Computed values

| crystal | symmetry | case | theory | remark | formation energy [eV] |
|---|---|---|---|---|---|
| orthorhombic WInO4 | #65 | V_{W}^0 center, supercell size: 24 atoms, reference: pure elements | HSE06 | doubtful: it includes the strain energy of another functional's geometry | 6.56 |
| monoclinic SnGe6STe6 | #8 | V_{Ge}^0 center (site 6 of 6), supercell size: 42 atoms, reference: pure elements | r2SCAN+rVV10 | - | 0.19 |
| NiMoF6 | R-3 | neutral Mo-on-Ni antisite, 32-atom cell, from the pure elements | PBEsol | - | -0.15 |
| trigonal Cd2Zn6S5Se3 | #156 | V_{S}^0 center (site 5 of 5), supercell size: 48 atoms, reference: pure elements | HSE06 | - | 3.87 |
| monoclinic Ga3Al3NAs5 | #6 | Ga_{Al}^0 center (next to 1 N), supercell size: 24 atoms, reference: pure elements | r2SCAN-L | doubtful: it includes the strain energy of another functional's geometry | 0.72 |
| hexagonal Sc6AgTe2 | #189 | Ag_{Sc}^0 center (4-fold site), supercell size: 27 atoms, reference: pure elements | r2SCAN | - | 0.70 |
| orthorhombic Sr2AuZn3 | #69 | V_{Sr}^0 center (next to 4 Au and 8 Zn), supercell size: 36 atoms, reference: pure elements | HSE06 | doubtful: it includes the strain energy of another functional's geometry | 2.62 |
| orthorhombic Zr5Ga2Sb | #69 | Ga_{i}^0 center, supercell size: 32 atoms, reference: pure elements | r2SCAN-L | doubtful: it includes the strain energy of another functional's geometry | 1.32 |
| tetragonal Sc2NiIn8 | #123 | V_{Sc}^0 center, supercell size: 33 atoms, reference: pure elements | r2SCAN+rVV10 | - | 1.62 |
| Sr5Si2Bi | I4/mcm | neutral Bi vacancy, 32-atom cell, from the pure elements | LDA | doubtful: it includes the strain energy of another functional's geometry | 3.93 |
| orthorhombic Sc2IrInO8 | #65 | V_{O}^0 center (next to 1 Ir), supercell size: 24 atoms, reference: pure elements | LDA | doubtful: it includes the strain energy of another functional's geometry | 2.52 |
| Al3NP2 | P3m1 | neutral P-on-Al antisite (site 2 of 6), 36-atom cell, from the pure elements | r2SCAN | - | 2.53 |
| TiAuAl2 | P4/mmm | neutral Au vacancy, 32-atom cell, from the pure elements | LDA | doubtful: it includes the strain energy of another functional's geometry | 2.85 |
| tetragonal Sr2GeO4 | #139 | Sr_{i}^0 center, supercell size: 35 atoms, reference: pure elements | r2SCAN+D3(BJ)-ATM | - | 5.85 |
| monoclinic Mg3VO4 | #13 | Li_{i}^0 center, supercell size: 32 atoms, reference: pure elements | BEEF-vdW | doubtful: it includes the strain energy of another functional's geometry | 5.64 |
| Na2LaYSe4 | P2/m | neutral La-on-Y antisite, 32-atom cell, from the pure elements | r2SCAN | - | -0.11 |